DFT results

| compound | symmetry | system | method | remark | result |
|---|---|---|---|---|---|
| Rh_W in free-standing monolayer 2H-WS$_2$ | - | - | HSE06 | such sites, shapes and spins missed their lab check | M$_{tot}$ (spin only, q = +2) 1 μB; distance from Rh to the nearest S atom, charge state q = +2 2.34 Å; atomic charge of Rh by Bader partitioning, total charge +2 0.35 e; M$_{tot}$ (spin only, q = +1) 0.0 μB; distance from Rh to the nearest S atom, charge state q = +1 2.29 Å; atomic charge of Rh by Bader partitioning, total charge +1 0.30 e |
| amorphous SiO2 with one OH group to six Si (modelled as Si36O75H6) | - | one HCl molecule | transition-state theory on r²SCAN+rVV10 | not checked against measurements; the glass is a bond-switching model; may hold only below about 10^5 Pa; uncertain by an order of magnitude or more; a real film may be far more permeable; in some cells the top is approximate, as no saddle converged, or a lower path may be missing | dilute-gas permeability at 25 °C (log10 of the value in mol/(m s Pa), median of 5 cells) -27.9 |
| Ti-doped polar orthorhombic Hf$_{0.5}$Zr$_{0.5}$O$_2$ (Pca2₁) with Ti on 18.8% of cation sites | - | stress-free, one Hf$_{13}$Zr$_{13}$Ti$_6$O$_{64}$ SQS, monodomain, 1 = long axis, 3 = polarization direction with fluorite as the nonpolar reference | HSE06 | not checked against measurements | elastic constant C$_{44}$ 80 GPa; elastic constant C$_{55}$ 25 GPa; elastic constant C$_{66}$ 91 GPa |
| thermal ALD of CoSi2 on Si-terminated CoSi2(111) from Co(CH2CHCH2)(CO)3, then SiH2I2 | - | doses: 10 Pa for 2 s then 100 Pa for 10 s, with 5 s purges | a mean-field microkinetic model on rev-vdW-DF2 (worse than guessing on published processes) | this model missed its lab check; growth from the precursor alone may be false; the model has no sink for the precursor's carbon, so any that stays limits growth; no growth of CoSi2, with solid C favoured; that may be false, as this functional puts deposition too far uphill; not yet steady | net growth per cycle (GPC) of Co at 100 °C 0.00 atoms/nm²; net growth per cycle (GPC) of Si at 100 °C 0.00 atoms/nm²; net growth per cycle (GPC) of Co at 200 °C 0.030 atoms/nm²; net growth per cycle (GPC) of Si at 200 °C 0.00 atoms/nm² |
| cyclo[C(C)CCHC(CC)CHCH] adsorbed on Ru(0001) precovered with 9.8 O per nm² | - | 1.02 nm² cell | optB88-vdW//rev-vdW-DF2 | the same calculation in rev-vdW-DF2 missed its lab check on clean surfaces; the layer rearranges into a higher form than its reference, and a lower one may exist | formation energy (reference species: CH$_4$(g), H$_2$(g)) 13.75 eV; change in adsorption energy relative to the clean surface (positive = weaker binding) 3.43 eV |
| amorphous In-Ga-Zn oxide (In:Ga:Zn = 4:2:3) | - | O atom (neighbours Ga at 1.93 Å (which has 3 O), Ga at 1.96 Å (4 O), Zn at 1.99 Å (4 O), In at 2.26 Å (5 O); 2.81 Å from the defect) at an O vacancy holding one H (charge +1; as H on metal; the missing O was bonded to 1 In, 1 Ga and 2 Zn; nearest metals Ga at 1.7 Å, Zn at 2.1 Å, In at 2.5 Å, Zn at 2.8 Å and Zn at 3.5 Å) | HSE06 on r²SCAN geometries | such values missed their lab check; a learned potential made the glass | ¹⁷O quadrupolar coupling constant C_Q 4.39 MHz; quadrupolar asymmetry 0.64 |
| single Ti_Al defect 4.0 Å beneath the Al-terminated Al$_3$Ta(110) surface | - | - | r²SCAN+rVV10 on rescaled rev-vdW-DF2 geometries | the same calculation in rev-vdW-DF2 missed its lab check on pure metals | formation energy of substitutional Ti on the Al site (referenced to the elemental solids) 0.32 eV |
| Ti(NH$_2$)Cl(a) → Ti(NH)Cl(a) + H(a) on TiN(100)-N/Ti | - | - | RPBE//rev-vdW-DF2 | this method puts whole depositions too far uphill | reaction energy for separately adsorbed reactants and products 0.62 eV |
| cubic BAs | F-43m | O on As's site | r²SCAN with HSE06 band edges | this method missed its lab check | highest stable defect charge state 1 e; q$_{min}$ (lowest stable charge state) -1 e |
| W(110) with 3.5×10¹⁴ cm⁻² Br adsorbed on the terrace | - | etch step *WBr + *Br → WBr2(g) (the W is an adatom, and takes Br from the terrace), in-plane supercell area: 1.13 nm2 | r²SCAN+rVV10 | not checked against measurements | reaction energy to the adsorbed products, before desorption -0.07 eV |
| SiOCH, modeled as methylated amorphous SiO$_2$ with 2.8 Si-CH$_3$ and 1.4 OH per nm² | - | reaction Ru(chd)(CO)3 → Ru(chd)(CO)2* + CO (Ru(chd)(CO)3 = tricarbonyl(1,3-cyclohexadiene)ruthenium) at a full inhibitor layer of acetic acid (bound by AcOH + OH* → C2H3O2* + H2O; 0.7 per nm²), 1.45 nm² periodic slab model | ωB97M-V//r²SCAN+rVV10 | not checked against measurements; one patch of a glass that a learned potential made; the slab may have a lower form | reaction energy to the adsorbed products, relative to the separated reactants 0.38 eV; reaction energy including product desorption, relative to the separated reactants 0.62 eV |
| clean (110) surface of molybdenum | - | surface Mo atom (bonded to 10 Mo, and to Si and Cl of the adsorbate; 0.1 Å above the adsorbate-free surface's top heavy atom) beside reacted SiH2Cl2 (split into SiH2 (on Mo) and 2 × Cl (on Mo)), adsorbed at an areal density of 0.89/nm² | r²SCAN+rVV10 | other products may be lower | minimum Mo–Mo bond length 2.68 Å; maximum Mo–Mo bond length 3.27 Å; interatomic distance of the Mo-Si bond (substrate to adsorbate) 2.52 Å; interatomic distance of the Mo-Cl bond (substrate to adsorbate) 2.58 Å |